Calculated properties

clean (100) surface of germanium with p(2×2) ordering of buckled dimers, surface Ge atom (bonded to 3 Ge, and to Hf of the adsorbate; 0.3 Å below the adsorbate-free surface's top heavy atom) beside intact adsorbed HfCl4, surface coverage 0.78 nm⁻² by r²SCAN+rVV10 -> shortest bond length Ge-Ge 2.45 Å, longest bond length Ge-Ge 2.51 Å, bond length Ge-Hf (to the adsorbate) 2.72 Å